Simulation summary

Crystal & Case & Theory & Remark & Result \\
\hline
gas-phase reaction ZnMe(SH) → ZnMe + SH & - & ωB97M-V//PBE0-D3(BJ) & not checked against measurements & bond dissociation enthalpy at 298 K 363.3 kJ/mol; Gibbs energy of reaction at 298 K and 1 bar 326 kJ/mol; Gibbs energy of reaction at 500 K and 1 bar 300 kJ/mol; Gibbs energy of reaction at 700 K and 1 bar 273 kJ/mol \\
the gas-phase reaction Ru(PhEt)(dmbd) → Ru(dmbd) + PhEt & PhEt: ethylbenzene, dmbd: 2,3-dimethylbutadiene & ωB97M-V//PBE0-D3(BJ) & not checked against measurements; unsure, as CCSD(T) disagrees & bond dissociation enthalpy at 298 K 305.1 kJ/mol; Gibbs energy of reaction at 298 K and 1 bar 243 kJ/mol; Gibbs energy of reaction at 500 K and 1 bar 199 kJ/mol; Gibbs energy of reaction at 700 K and 1 bar 157 kJ/mol \\
gas-phase reaction ScCp2(iPr) → ScCp2 + iPr & - & ωB97M(2)//PBE0-D3(BJ) & not checked against measurements & bond dissociation enthalpy at 298 K 239.2 kJ/mol \\
gas-phase reaction Zr(iPr)(OMe)3 → Zr(OMe)3 + iPr & - & ωB97M(2)//PBE0-D3(BJ) & not checked against measurements & bond dissociation enthalpy at 298 K 259.2 kJ/mol \\
the gas-phase reaction W(OtBu)5 → W(OtBu)4 + OtBu & - & r²SCAN-D4//PBE0-D3(BJ) & not checked against measurements & bond dissociation enthalpy at 298 K 278.8 kJ/mol \\
gas-phase reaction TeHMe → TeMe + H & - & ωB97M-V//PBE0-D3(BJ) & spin-orbit coupling is treated only roughly & bond dissociation enthalpy at 298 K 262.4 kJ/mol; Gibbs energy of reaction at 298 K and 1 bar 233 kJ/mol; Gibbs energy of reaction at 500 K and 1 bar 212 kJ/mol; Gibbs energy of reaction at 700 K and 1 bar 191 kJ/mol \\
gas-phase reaction YCl3(NMe3) → YCl3 + NMe3 & - & ωB97M(2)//PBE0-D3(BJ) & not checked against measurements & bond dissociation enthalpy at 298 K 170.3 kJ/mol \\
gas-phase reaction Ti(NMe2)3(OH) → Ti(NMe2)3 + OH & - & r²SCAN-D4//PBE0-D3(BJ) & not checked against measurements & bond dissociation enthalpy at 298 K 489.7 kJ/mol \\